crystal	symmetry	theory	maximum altermagnetic splitting ΔE_max [eV]	average altermagnetic spin splitting [eV]	altermagnetic (AM) stabilisation energy ΔE = min(E_non-AM) − min(EAM) [meV per magnetic atom]
MoNi2O5	I4_1/amd, No. 141	r2SCAN+U	0.17	0.031	9.3